Calculated properties

PBEsol predicts that PtAuMgAg in P2/m, monoclinic has an energy of mixing ΔE_mix (reference states: PtAuAg2 and PtAuMg2, both in space group R-3m) of -71.97 meV per atom.